Calculated properties

* CuV2 (Fmmm): WC transverse speed of sound in a polycrystal 2.834 km/s, elastic Debye temperature 409.4 K
* GaFe4Pt4 (I4/mmm): GGA-PBEsol transverse speed of sound in a polycrystal 2.218 km/s, elastic Debye temperature 312.9 K
* ordered Al0.8Ga0.2P (I-4): GGA-PBEsol transverse speed of sound in a polycrystal 4.168 km/s, elastic Debye temperature 505.4 K
* ordered Hg0.4Zn0.6Se0.4S0.2Te0.4 (P1), P1-type order, 59% pairs of dissimilar atoms: SevenNet-l3i5 (machine-learned potential) transverse speed of sound in a polycrystal 1.635 km/s, elastic Debye temperature 180.3 K